DFT results

formula	symmetry	case	experiment	theory	remark	result
GaP	R-3m, #166	neutral gallium on the phosphorus site, cell size N_atoms = 28	undoped GaP (phase not stated): band gap 2.35 eV (indirect (X valley), Varshni Eg at 0 K)	HSE06	-	computed largest energy gap near the Fermi level 0.811 eV; computed gap between the highest occupied and lowest unoccupied levels 0.000 eV
ZrCl3	P63/mcm, #193	zirconium-site hafnium, 1-in-6 replacement	-	PBE	doubtful	electronic density of states near the Fermi level (within about 0.4 eV) 0.266 states/eV per atom
MgCdAl2Ga2O8	Imm2, #44	-	-	PBEsol	-	volume per atom 10.5 Å³ per atom
NbAsO5	P4/nmm, #129	arsenic-site silicon, 1-in-4 replacement	-	PBEsol	-	substitutional energy -3.11 eV
GeBi2Te4	R3m, #160	-	GeBi2Te4 (R-3m): band gap 0.23 eV	rSCAN	-	computed lowest direct bandgap 0.417 eV
Sn3PbC2Ge2	R3m, #160	-	-	PBEsol	-	electronic density of states near the Fermi level (within about 0.4 eV) 0.343 states/eV per atom
LaSO	Cmce	(110) surface, 13.4 Å film	-	PBE	-	CBM depth below vacuum 1.70 eV
RuIrGeSi	P4mm, #99	(1 1 0) surface, 8.2 Å thick film	-	r2SCAN	-	γ_surf 1.26 J/m²
Cd2SeTe	P3m1, #156	(11-20) surface, 4.5 Å thick film	-	LDA	-	E_vac − E_VBM 5.83 eV
MgHg2	I4/mmm, #139	-	formation enthalpy -60.5 kJ/mol, or -0.209 eV/atom (298 K, Knudsen effusion mass spectrometry)	PBE	-	formation energy per atom -0.13 eV/atom
CdO	F-43m, #216	(1 1 0) surface, 9.1 Å thick film	-	HSE06	-	CBM depth below vacuum 4.95 eV
Al3As2P	P3m1, #156	aluminum-site iron (next to 3 As and 1 P), 1-in-12 replacement	-	r2SCAN	-	net spin magnetic moment per cell 4.999 Bohr magnetons; largest local spin magnetic moment μ_spin 3.630 Bohr magnetons
IrO2	P42/mnm, #136	(1 0 0) surface, 11.4 Å thick film	-	PBEsol	-	E_vac − E_F 6.20 eV
HfSnGe2O8	P-1, #2	-	-	LDA	-	reciprocal of the direction-averaged inverse hole effective mass 1.568 m_0; mixing enthalpy with respect to C2/m HfSn3O8 and C2/m HfGe3O8 9.338 meV atom⁻¹
S-phase MgCuAl2	-	(0 0 1) surface, 14.1 Å thick film	-	BLYP	-	electronic density of states near the Fermi level (within about 0.2 eV) 0.371 states/eV per atom
HfSSe	R3m, #160	-	-	PBEsol	doubtful: the gap is so narrow that the bands may be crossed or inverted	computed E_g 0.06 eV